At the HISS level, interstitial N in 3C-SiC in F-43m (net spin 0 μB at charge +1 and 1 μB at charge 0) (remark: the spin is unsure; such values missed their lab check) shows an E$_{em}$^vert (e⁻ capture, initial q = +1) of 0.95 eV, a vertical photoionisation energy for electron release from charge state 0 of 1.96 eV, a vertical PL energy, valence band hole captured by the defect at q = 0 of 0.79 eV and a vertical optical transition energy for hole ionization at q = +1 of 1.80 eV.